First-principles data

We ran PBE+D3(BJ) on NbWV₂S₈ in P6̄m2 (spin-restricted) and found that its energy relative to the solution obtained from ferromagnetic initial spins is 34.62 meV per V atom. We ran DFT-LDA on Cs₂PbMgBr₆ in Pmm2 and found that its crystal density is 4.761 g cm⁻³, its mean nearest-neighbor separation is 2.883 Å, its lattice parameter a is 5.571 Å, its unit cell dimension b is 10.79 Å, its c-axis length is 5.669 Å and its average distance from the Mg site to its 3 nearest neighbors is 2.530 Å. We ran GGA-PBE on Sm6Co2In in Immm and found that its heat of formation is -0.21 eV/atom. We ran HSE on CuAlTi₂O₆ in R3 (-2% uniaxial strain parallel to [11̄00]) and found that its calculated band gap is 2.12 eV. When ordered Hf₀.₅Ti₀.₅FeH in Amm2 (-0.8% isotropic strain within the (001) plane) is calculated with GGA-PBE, the volume per atom is 10.3 Å³/atom. When Li₃In in Fm3̄m is calculated with PET-MAD-S 1.6 (machine-learned potential), the volume per atom is 18.3 Å³/atom. When CrMn2BSi in I4/mcm is calculated with GGA-PBE, the calculated lowest unoccupied minus highest occupied band energy on the Brillouin-zone sampling grid (can exceed the band gap, 0 if smaller than 0.1 eV) is 0.00 eV. When Ni₅Co₄Pd in P4/m is calculated with MACE-MPA-0 (machine-learned potential), the volume per atom is 11.6 Å³/atom.